Simulation summary

* CdGaSbSe [R3m]: DFT (PBEsol) volume 28.2 Å³ per atom
* Nb3Ru [Immm]: HSE06 hybrid DFT volume 16.6 Å³ per atom